{"formula": "amorphous 5:1:3 indium-gallium-zinc oxide", "case": "Zn atom (bonded to 4 O; 3.98 Å from the defect) at an O vacancy holding two H (charge +2; as one H on metal and a hydroxyl; the missing O was bonded to 3 In and 1 Zn; nearest metals In at 2.0 Å, In at 2.5 Å, In at 2.6 Å, Zn at 2.6 Å and In at 3.6 Å)", "xc": "HSE06 on r2SCAN geometries", "remark": "such values missed their lab check; a learned potential made the glass", "quadrupole coupling C_Q of ⁶⁷Zn [MHz]": 18.7}
{"formula": "InGaZnO4 (amorphous, low density, 5.24 g/cm³)", "case": "Zn atom (bonded to 4 O at 1.87 to 2.10 Å), quenched, defect-free, sample ID 6", "xc": "r2SCAN with semicore states", "remark": "such values missed their lab check; a learned potential made the glass; the sign means little, as η is near 1", "quadrupole coupling C_Q of ⁶⁷Zn [MHz]": 30.4}
{"formula": "amorphous In-Ga-Zn oxide (In:Ga:Zn = 1:2:1)", "case": "Zn atom (bonded to 4 O; 3.98 Å from the defect) at interstitial H (charge +1; as a hydroxyl; nearest metals Zn at 2.5 Å, Zn at 2.5 Å, Zn at 2.5 Å, Ga at 3.2 Å and Ga at 3.2 Å)", "xc": "HSE06 on r2SCAN geometries", "remark": "such values missed their lab check; a learned potential made the glass", "quadrupole coupling C_Q of ⁶⁷Zn [MHz]": -20.6}
{"formula": "amorphous ternary oxide containing gallium and zinc in a mole ratio of 1 to 5", "case": "Zn atom (bonded to 4 O; 3.74 Å from the defect) at an O vacancy (charge +2; the missing O was bonded to 4 Zn; nearest metals Zn at 2.4 Å, Zn at 2.5 Å, Zn at 2.5 Å, Zn at 2.7 Å and Zn at 3.6 Å)", "xc": "LAK on r2SCAN geometries", "remark": "such values missed their lab check; a learned potential made the glass", "quadrupole coupling C_Q of ⁶⁷Zn [MHz]": -23.7}
{"formula": "amorphous In-Zn oxide (In:Zn = 1:3)", "case": "Zn atom (with a share of the trapped electrons; neighbours O at 1.95 and 1.96 Å; nearest metal In at 2.72 Å; 1.53 Å from the defect) at an O vacancy holding one H (charge -1; as H on metal; the missing O was bonded to 1 In and 3 Zn; nearest metals Zn at 1.5 Å, Zn at 2.0 Å, Zn at 2.1 Å, In at 2.1 Å and In at 3.5 Å)", "xc": "r2SCAN", "remark": "such values missed their lab check; a learned potential made the glass; it may ionize in a larger cell; metals trap two of the electrons, and in HSE06 such forms are almost never as stable as charge +1", "quadrupole coupling C_Q of ⁶⁷Zn [MHz]": 41.2, "field-gradient asymmetry η": 0.21}
{"formula": "amorphous 1:3:6 indium-gallium-zinc oxide", "case": "Zn atom (bonded to 4 O at 1.97 to 1.99 Å), quenched, defect-free, sample ID 4", "xc": "HSE06 on r2SCAN geometries", "remark": "such values missed their lab check; a learned potential made the glass", "quadrupole coupling C_Q of ⁶⁷Zn [MHz]": -10.0}
{"formula": "amorphous In-Ga-Zn oxide (In:Ga:Zn = 2:1:2)", "case": "Zn atom (bonded to 4 O; 3.05 Å from the defect) at interstitial H (charge +1; as a hydroxyl; nearest metals Zn at 2.5 Å, Zn at 2.6 Å, In at 2.8 Å, Zn at 2.9 Å and Zn at 3.0 Å)", "xc": "LAK on r2SCAN geometries", "remark": "such values missed their lab check; a learned potential made the glass", "quadrupole coupling C_Q of ⁶⁷Zn [MHz]": 18.5}
{"formula": "amorphous In-Ga-Zn oxide (In:Ga:Zn = 4:2:3)", "case": "Zn atom (bonded to 4 O; 2.58 Å from the defect) at interstitial H (charge -1; as a hydroxyl; nearest metals Ga at 2.2 Å, Zn at 2.2 Å, Ga at 2.5 Å, Zn at 2.6 Å and In at 3.1 Å)", "xc": "LAK on r2SCAN geometries", "remark": "such values missed their lab check; a learned potential made the glass; metals trap two of the electrons, and in HSE06 such forms are almost never as stable as charge +1; includes a lasting rearrangement of the glass", "quadrupole coupling C_Q of ⁶⁷Zn [MHz]": 47.4}
{"formula": "amorphous ternary oxide containing indium and zinc in a mole ratio of 1 to 5", "case": "Zn atom (neighbours O at 1.96, 2.00 and 2.01 Å; H at 1.70 Å; nearest metal Zn at 2.87 Å; 1.7 Å from the defect) at an O vacancy holding one H (charge +1; as H on metal; the missing O was bonded to 1 In and 4 Zn; nearest metals Zn at 1.8 Å, Zn at 2.2 Å, In at 2.2 Å, Zn at 2.6 Å and Zn at 2.7 Å)", "xc": "LAK on r2SCAN geometries", "remark": "such values missed their lab check; a learned potential made the glass", "quadrupole coupling C_Q of ⁶⁷Zn [MHz]": -14.5, "field-gradient asymmetry η": 0.71}
{"formula": "amorphous In-Ga-Zn oxide (In:Ga:Zn = 1:1:4)", "case": "Zn atom (bonded to 3 O and 1 H; to 4 O without the defect; 1.75 Å from the defect) at an O vacancy holding two H (charge +2; as one H on metal and a hydroxyl; the missing O was bonded to 1 Ga and 2 Zn; nearest metals Ga at 1.8 Å, Zn at 1.9 Å, Zn at 2.9 Å, Ga at 3.3 Å and Zn at 3.4 Å)", "xc": "HSE06 on r2SCAN geometries", "remark": "such values missed their lab check; a learned potential made the glass", "quadrupole coupling C_Q of ⁶⁷Zn [MHz]": -16.3}
{"formula": "amorphous 3:1:2 indium-gallium-zinc oxide", "case": "Zn atom (bonded to 4 O at 1.90 to 2.02 Å), quenched, defect-free, sample ID 3", "xc": "r2SCAN", "remark": "such values missed their lab check; a learned potential made the glass", "quadrupole coupling C_Q of ⁶⁷Zn [MHz]": 17.2, "field-gradient asymmetry η": 0.40}
{"formula": "amorphous 1:1:2 indium-gallium-zinc oxide", "case": "Zn atom (bonded to 4 O; to 3 O without the defect; 3.18 Å from the defect) at an O vacancy (charge 0; the missing O was bonded to 2 Ga and 1 Zn; nearest metals Ga at 1.4 Å, Ga at 1.4 Å, Zn at 2.1 Å, In at 3.1 Å and Zn at 3.2 Å)", "xc": "LAK on r2SCAN geometries", "remark": "such values missed their lab check; a learned potential made the glass", "quadrupole coupling C_Q of ⁶⁷Zn [MHz]": -31.0}
{"formula": "amorphous In-Zn oxide (In:Zn = 2:1)", "case": "Zn atom (bonded to 4 O at 1.98 to 2.05 Å), defect-free, quenched sample 2", "xc": "HSE06 on r2SCAN geometries", "remark": "such values missed their lab check; a learned potential made the glass", "quadrupole coupling C_Q of ⁶⁷Zn [MHz]": -15.6}
{"formula": "amorphous ternary oxide containing gallium and zinc in a mole ratio of 1 to 2", "case": "Zn atom (bonded to 4 O; 2.49 Å from the defect) at interstitial H (charge +1; as a hydroxyl; nearest metals Zn at 2.3 Å, Zn at 2.4 Å, Ga at 2.5 Å, Zn at 2.5 Å and Zn at 2.6 Å)", "xc": "r2SCAN", "remark": "such values missed their lab check; a learned potential made the glass", "quadrupole coupling C_Q of ⁶⁷Zn [MHz]": 21.0, "field-gradient asymmetry η": 0.46}
{"formula": "amorphous 2:1:3 indium-gallium-zinc oxide", "case": "Zn atom (bonded to 4 O; 2.99 Å from the defect) at an O vacancy holding two H (charge +2; as one H on metal and a hydroxyl; the missing O was bonded to 1 In and 3 Zn; nearest metals Zn at 1.7 Å, Zn at 2.2 Å, Zn at 2.2 Å, In at 2.5 Å and Zn at 3.0 Å)", "xc": "HSE06 on r2SCAN geometries", "remark": "such values missed their lab check; a learned potential made the glass; the sign means little, as η is near 1", "quadrupole coupling C_Q of ⁶⁷Zn [MHz]": -18.7}
{"formula": "amorphous In-Ga-Zn oxide (In:Ga:Zn = 2:1:1)", "case": "Zn atom (bonded to 5 O; to 4 O without the defect; 2.94 Å from the defect) at an O vacancy (charge 0; the missing O was bonded to 2 In and 1 Ga; nearest metals Ga at 1.6 Å, In at 1.9 Å, In at 2.6 Å, Zn at 2.7 Å and Zn at 2.9 Å)", "xc": "LAK on r2SCAN geometries", "remark": "such values missed their lab check; a learned potential made the glass", "quadrupole coupling C_Q of ⁶⁷Zn [MHz]": 14.2}
{"formula": "amorphous In-Ga-Zn oxide (In:Ga:Zn = 4:1:1)", "case": "Zn atom (bonded to 4 O at 1.93 to 2.14 Å), defect-free, quenched sample 1", "xc": "LAK on r2SCAN geometries", "remark": "such values missed their lab check; a learned potential made the glass", "quadrupole coupling C_Q of ⁶⁷Zn [MHz]": 25.3}
{"formula": "amorphous ternary oxide containing indium and zinc in a mole ratio of 1 to 1", "case": "Zn atom (bonded to 5 O; 2.83 Å from the defect) at interstitial H (charge -1; as H on metal; nearest metals Zn at 1.7 Å, In at 1.8 Å, Zn at 2.7 Å, Zn at 2.8 Å and Zn at 2.8 Å)", "xc": "LAK on r2SCAN geometries", "remark": "such values missed their lab check; a learned potential made the glass; usually not the lowest form at this charge", "quadrupole coupling C_Q of ⁶⁷Zn [MHz]": 10.7}
{"formula": "amorphous ternary oxide containing gallium and zinc in a mole ratio of 1 to 1", "case": "Zn atom (neighbours O at 1.93, 1.94, 1.96 and 2.33 Å; nearest metal Zn at 2.89 Å; 2.58 Å from the defect) at interstitial H (charge +1; as a hydroxyl; nearest metals Ga at 2.4 Å, Ga at 2.6 Å, Zn at 2.6 Å, Zn at 2.6 Å and Zn at 2.6 Å)", "xc": "r2SCAN", "remark": "such values missed their lab check; a learned potential made the glass; includes a lasting rearrangement of the glass", "quadrupole coupling C_Q of ⁶⁷Zn [MHz]": 40.0, "field-gradient asymmetry η": 0.33}